Calculated properties

crystal, theory, shortest distance across [Å], interface dipole [eV]
Fm-3m Rh2P(111) on C2/m Lu2Si2O7(110), r2SCAN+rVV10, 2.16, 0.52